{"compound": "GdVN2S", "space_group": "Cmcm", "method": "PBE", "ρ [g/cm3]": 6.38, "energy above the convex hull of competing phases [meV per atom]": 154, "cohesive energy (E_coh) [eV per atom]": 5.78, "density of states at the Fermi energy [per eV per atom]": 0.38}
{"compound": "Mn3Ga", "space_group": "Pm-3m", "method": "r2SCAN", "ρ [g/cm3]": 6.83, "cohesive energy (E_coh) [eV per atom]": 3.26, "density of states at the Fermi energy [per eV per atom]": 0.734, "experimental value": "Mn3Ga (tetragonal, I4/mmm): density 7184 kg/m³ (300 K, from X-ray cell)"}
{"compound": "Sc4Ru7Si2As4", "space_group": "I4/mmm", "method": "r2SCAN", "ρ [g/cm3]": 7.87, "energy above the convex hull of competing phases [meV per atom]": 67, "cohesive energy (E_coh) [eV per atom]": 5.62, "density of states at the Fermi energy [per eV per atom]": 0.28}
{"compound": "Ba5Pt5Ga", "space_group": "Amm2", "method": "r2SCAN", "ρ [g/cm3]": 9.01, "cohesive energy (E_coh) [eV per atom]": 4.59, "density of states at the Fermi energy [per eV per atom]": 0.44}
{"compound": "TiCaN2", "space_group": "P4/nmm", "method": "rev-vdW-DF2", "ρ [g/cm3]": 3.60, "energy above the convex hull of competing phases [meV per atom]": -70}
{"compound": "TiFe6Ga6", "space_group": "P6/mmm", "method": "r2SCAN", "ρ [g/cm3]": 7.47, "cohesive energy (E_coh) [eV per atom]": 4.03, "density of states at the Fermi energy [per eV per atom]": 0.392}
{"compound": "A15 RhNb3", "method": "PBE", "ρ [g/cm3]": 9.20, "energy above the convex hull of competing phases [meV per atom]": -71, "cohesive energy (E_coh) [eV per atom]": 6.96, "density of states at the Fermi energy [per eV per atom]": 0.70}
{"compound": "HgRbAs", "space_group": "P63/mmc", "method": "r2SCAN", "ρ [g/cm3]": 6.18, "energy above the convex hull of competing phases [meV per atom]": -32, "cohesive energy (E_coh) [eV per atom]": 1.81, "density of states at the Fermi energy [per eV per atom]": 0.04}
{"compound": "Pt3Cs2Se4", "space_group": "Fmmm", "method": "PBE", "ρ [g/cm3]": 6.84, "energy above the convex hull of competing phases [meV per atom]": -21, "cohesive energy (E_coh) [eV per atom]": 3.89}
{"compound": "K15Gd2Bi3", "space_group": "P-3m1", "method": "r2SCAN", "ρ [g/cm3]": 1.96, "energy above the convex hull of competing phases [meV per atom]": 99, "cohesive energy (E_coh) [eV per atom]": 1.61, "density of states at the Fermi energy [per eV per atom]": 0.64}
{"compound": "KMgP", "space_group": "P4/nmm", "method": "r2SCAN", "ρ [g/cm3]": 2.10, "energy above the convex hull of competing phases [meV per atom]": -168, "cohesive energy (E_coh) [eV per atom]": 2.80}
{"compound": "SnLu2Te4", "space_group": "Pnma", "method": "r²SCAN+rVV10", "ρ [g/cm3]": 7.26, "energy above the convex hull of competing phases [meV per atom]": 39, "cohesive energy (E_coh) [eV per atom]": 4.39}
{"compound": "CoThSi3", "space_group": "I4mm", "method": "r2SCAN", "ρ [g/cm3]": 7.63, "energy above the convex hull of competing phases [meV per atom]": -20, "cohesive energy (E_coh) [eV per atom]": 5.57, "density of states at the Fermi energy [per eV per atom]": 0.31}
{"compound": "CrBaP", "space_group": "P4/nmm", "method": "r²SCAN+rVV10", "ρ [g/cm3]": 4.37, "energy above the convex hull of competing phases [meV per atom]": 72, "cohesive energy (E_coh) [eV per atom]": 3.98, "density of states at the Fermi energy [per eV per atom]": 0.50}
{"compound": "PuNaF4", "space_group": "P-6", "method": "r2SCAN", "ρ [g/cm3]": 7.09, "energy above the convex hull of competing phases [meV per atom]": 23, "cohesive energy (E_coh) [eV per atom]": 5.06}
{"compound": "MgNiP", "space_group": "Pnma", "system": "no spin", "method": "r2SCAN", "ρ [g/cm3]": 4.70, "cohesive energy (E_coh) [eV per atom]": 3.90, "density of states at the Fermi energy [per eV per atom]": 0.425}